DFT results

interstitial O near the interface of SiO2 on 4H-SiC(1-100), 0.0 Å into the 4H-SiC from interface 2, bonded to 2 Si at charge +1, bonded to 2 Si at charge -2 / TASK (remark: one site in one model; shallow levels aren't counted; the defect moves or rebonds away from this site) / most stable defect charge state at the valence-band edge of 4H-SiC: 0.00 e / stable charge state for E_F at the 4H-SiC conduction band minimum: -2 e